According to GGA-PBEsol, O-vacancy-assisted migration of O-site S in hafnon (hafnium silicate) (path: the lowest for long-range travel, charge +2) (remark: not checked against measurements) has a ΔP_min, lowest principal value of the transition-state elastic dipole tensor less the orientational average of the ground-state one (P > 0 for expansion) of -10.0 eV, an intermediate principal value of the saddle-point elastic dipole tensor relative to the orientation-averaged ground state (positive = expansive) of 11.3 eV and a largest principal value of the saddle-point elastic dipole tensor relative to the orientationally averaged ground-state dipole tensor (positive for lattice expansion) of 17.9 eV.